Computed values

With HISS, we obtain for the C_Al defect in corundum (Al₂O₃) (net magnetization 1 μB (q = -2), 2 μB (q = -3)) (remark: one charge is never the lowest (negative U); the spin is unsure; such values missed their lab check) a reorganisation energy λ for q = -2, starting at the q = -3 equilibrium geometry of 1.66 eV, a Huang–Rhys factor in charge state -2, starting from the geometry of charge state -3 of 28, an accepting-mode phonon energy ħΩ for charge state -2, along the -2/-3 configuration coordinate of 53 meV, a reorganisation energy λ for q = -3, starting at the q = -2 equilibrium geometry of 2.05 eV, a Huang–Rhys factor in charge state -3, starting from the geometry of charge state -2 of 26 and an accepting-mode phonon energy ħΩ for charge state -3, along the -2/-3 configuration coordinate of 75 meV.